optB88-vdW//rev-vdW-DF2 gives scission of surface-bound HCOOH into surface-bound HCO and OH on Ir(211) (remark: not checked against measurements) a ΔEr (each adsorbed species calculated separately) of -0.88 eV.
HSE06 on r²SCAN geometries predicts that an O atom (bonded to 2 Ga and 1 Zn; 3.02 Å from the defect) at an O vacancy holding two H (charge 0; as two H on metals; the missing O was bonded to 1 In, 1 Ga and 2 Zn; nearest metals Zn at 2.0 Å, Zn at 2.0 Å, Ga at 2.5 Å, In at 2.8 Å and Zn at 3.1 Å) in amorphous mixed oxide of indium, gallium and zinc in the atomic proportions 2:1:2 (remark: such values missed their lab check; a learned potential made the glass; includes a lasting rearrangement of the glass) has a C_Q(¹⁷O) of 5.98 MHz.